With r2SCAN+U+rVV10, we obtain for Na3MnBr6 (space group C2/c) a conduction-band effective mass at 8° from [101] of 1.8 m0, a conduction-band effective mass at 24° from [10−1] of 2.9 m0 and an electron effective mass m$_e$* along the b direction of 19 m0.

With r2SCAN+U, we obtain for orthorhombic Sr$_2$Pb$_2$CuFeO$_6$ (space group Pmc2$_1$) an electron mass parallel to the c-axis of 0.67 m0, an electron effective mass along a of 0.93 m0 and an electron effective mass m$_e$* along the b direction of 1.0 m0.

With DFT-r2SCAN, we obtain for monoclinic TlHgO(PO$_4$) (space group C2/c) an electron effective mass m$_e$* along the b direction of 0.30 m0, an electron effective mass at 7° from the c axis of 0.37 m0 and a conduction-band effective mass 7° off the bc-plane normal of 0.45 m0.

With DFT-r2SCAN, we obtain for orthorhombic cobalt sulfoantimonide (space group Pbca) an electron effective mass along a of 1.3 m0, an electron effective mass m$_e$* along the b direction of 1.9 m0 and an electron mass parallel to the c-axis of 3.1 m0.

Calculations on tetragonal Cs$_2$Ba(O$_2$)$_2$ (space group I-42d) with DFT-r2SCAN yield an effective mass of conduction electrons within the a–b plane of 4.7 m0 and an electron mass parallel to the c-axis of 1.2 m0.

Calculations on orthorhombic calcium iron nitride Ca$_4$FeN$_4$ (space group Ibca) with DFT-r2SCAN yield an electron effective mass m$_e$* along the b direction of 3.5 m0, an electron effective mass along a of 6.9 m0 and an electron mass parallel to the c-axis of 18 m0.

Calculations on orthorhombic In$_2$SiO$_5$ (space group Pnnm) with DFT-r2SCAN yield an electron mass parallel to the c-axis of 0.34 m0, an electron effective mass m$_e$* along the b direction of 0.35 m0 and an electron effective mass along a of 0.40 m0.

With r2SCAN+rVV10, we obtain for tetragonal barium aluminum telluride BaAl$_2$Te$_4$ (space group P4/nbm) an effective mass of conduction electrons within the a–b plane of 0.34 m0 and an electron mass parallel to the c-axis of 0.30 m0.

With DFT-r2SCAN, we obtain for rhombohedral cesium cadmium fluoride Cs$_6$CdF$_8$ (space group R-3) an effective mass of conduction electrons within the a–b plane of 0.51 m0 and an electron mass parallel to the c-axis of 0.57 m0.

Calculations on monoclinic C$_{10}$H$_6$Cl$_2$N$_2$O$_2$ (space group P2$_1$/c) with r2SCAN+rVV10 yield a conduction-band effective mass at 12° from [10−1] of 0.73 m0, an electron effective mass m$_e$* along the b direction of 2.6 m0 and a conduction-band effective mass 31° off the bc-plane normal of 16 m0.

Calculations on orthorhombic NpI$_2$Cl$_3$ (space group Imm2) with r2SCAN+rVV10 yield an electron mass parallel to the c-axis of 5.8 m0, an electron effective mass m$_e$* along the b direction of 13 m0 and an electron effective mass along a of 27 m0.

With r2SCAN+rVV10, we obtain for tetragonal YBiOSe$_2$ (space group P4/nmm) an effective mass of conduction electrons within the a–b plane of 0.14 m0 and an electron mass parallel to the c-axis of 2.8 m0.

Calculations on monoclinic silver aluminum fluoride Ag$_4$AlF$_7$ (space group C2/m) with DFT-r2SCAN yield an electron effective mass m$_e$* along the b direction of 0.46 m0, a conduction-band effective mass at 13° from [10−1] of 0.56 m0 and an electron effective mass m$_e$* at 29° from the (001) normal of 0.58 m0.

Calculations on orthorhombic francium copper thorium sulfide FrCuThS$_3$ (space group Cmcm) with r2SCAN+rVV10 yield an electron effective mass along a of 0.54 m0, an electron mass parallel to the c-axis of 1.7 m0 and an electron effective mass m$_e$* along the b direction of 1.7 m0.

Calculations on triclinic KHg(HF$_2$)F$_4$ (space group P-1) with DFT-r2SCAN yield an effective mass of electrons in the [110] direction of 2.4 m0 and a conduction-band effective mass at 21° from [1−11] of 20 m0.

Calculations on orthorhombic terbium manganese oxide TbMn$_2$O$_5$ (space group Pbam) with r2SCAN+U yield an electron mass parallel to the c-axis of 1.8 m0, an electron effective mass m$_e$* along the b direction of 24 m0 and an electron effective mass along a of 27 m0.